freestanding corundum-type Al2O3 (α phase, R-3c) nanosheet with (11-20) faces and a thickness of 6 cation layers, indexed with a = 4.8 Å, b = 4.8 Å, c = 13.0 Å, coverage of 2 H2O per 36 Å² on each surface; LDA on r2SCAN+rVV10 geometries (remark: not checked against measurements); E − E(bulk R-3c corundum + free H2O) at 0 K: 46.4 meV per cation